Calculated properties

the (112̄0) W₆Mo surface in R3̄ (film 6.0 angstroms in thickness) was studied in MS2, where its density of states within about 0.2 eV of the Fermi level equals 1.044 states/eV per atom.